DFT results

When Mg3IrPd2Sn3 in P-62m, No. 189 is calculated with r2SCAN meta-GGA, the heat of formation is -0.42 eV per atom.
When LaPdBi in F-43m is calculated with r2SCAN+rVV10, the heat of formation is -1.09 eV per atom.
When NaPb2LaI8 in P2/m, No. 10 is calculated with r2SCAN+rVV10, the heat of formation is -1.15 eV per atom.
When WNiIr2 in Pmmm, No. 47 is calculated with r2SCAN meta-GGA, the heat of formation is -0.20 eV per atom.
We ran r2SCAN meta-GGA on Na3P4 in R-3c and found that its heat of formation is -0.43 eV per atom.
We ran r2SCAN+rVV10 on RhV3S8 in C2 and found that its heat of formation is -0.91 eV per atom.
When Ru4RhAl5 in P4/mmm, No. 123 is calculated with r2SCAN meta-GGA, the heat of formation is -0.82 eV per atom.
When Hf3VFe4 in P4/mmm, No. 123 is calculated with r2SCAN meta-GGA, the heat of formation is -0.08 eV per atom.
When Y2Rh5AlB2 in P4/mbm, No. 127 is calculated with r2SCAN meta-GGA, the heat of formation is -0.92 eV per atom.
When Ta3P6TeO24 in R3, No. 146 is calculated with r2SCAN meta-GGA, the heat of formation is -2.46 eV per atom.
When W3NiIr4 in I4/mmm, No. 139 is calculated with r2SCAN meta-GGA, the heat of formation is -0.25 eV per atom.
We ran r2SCAN meta-GGA on NaLiZnF4 in Cmcm, No. 63 and found that its heat of formation is -2.81 eV per atom.